Task: estimate the MGGAC result for Ti3Mo2Al (P4/mmm).
Answer: calculated E_g 0.00 eV

Q: What does TASK give for Cu2CoAl2 (I4/mmm)?
A: The calculated E_g is 0.00 eV.

In experiments on PtS2 (P-3m1), the band gap is 0.95 eV (layer-type structure).
Q: What does HSE06+D3(BJ) give for 1T-PtS2 (P-3m1)?
A: The calculated E_g is 1.15 eV.

Q: What does LDA give for MoTiCSi (R3m) (at 3 GPa)?
A: The calculated E_g is 0.00 eV.

Task: estimate the HSE result for Li2BaCrO4 (I-42m).
Answer: calculated E_g 3.48 eV

Q: What does DD-PBE0 give for GaAl4As2Sb3 (I-4m2) (-1.5% biaxial (001) strain at constant perpendicular cell length)?
A: The calculated E_g is 1.40 eV.

Task: estimate the HSE result for Rb3KCa2Pb2 (Pm) (+0.5% biaxial strain parallel to (100)).
Answer: calculated E_g 0.00 eV

Experiment gives unstrained YGe2 (Cc (tetragonal), I41/amd) a band gap of 0 eV (a metal, no gap).
Task: estimate the HSE result for YGe2 (I41/amd) (-2% biaxial strain in the (001) plane).
Answer: calculated E_g 0.00 eV

Task: estimate the AM05 result for K2MgCoH6 (P-3m1) (at a pressure of 5 GPa).
Answer: calculated E_g 0.00 eV

Q: What does PBEsol+SOC give for orthorhombic CrI2?
A: The calculated E_g is 0.15 eV.

Task: estimate the OFR2 result for Lu4Te3S4 (C2/m).
Answer: calculated E_g 1.49 eV

Q: What does LDA give for Ni4Pd3 (I4/mmm) (at the lattice parameters of Ni4Ag3)?
A: The calculated E_g is 0.00 eV.